DFT results

r²SCAN predicts that tetragonal Co4ZnAl5 (space group P4/mmm) has an average QTAIM atomic volume of Co of 18.5 Å^3, an average QTAIM atomic volume of Zn of 17.3 Å^3 and an average QTAIM atomic volume of Al of 5.9 Å^3.
r²SCAN predicts that tetragonal LaNiPdSnSb (space group P4/nmm) has an average QTAIM atomic volume of La of 22.8 Å^3, an average QTAIM atomic volume of Ni of 15.2 Å^3, an average QTAIM atomic volume of Pd of 22.6 Å^3, an average QTAIM atomic volume of Sn of 22.2 Å^3 and an average QTAIM atomic volume of Sb of 24.5 Å^3.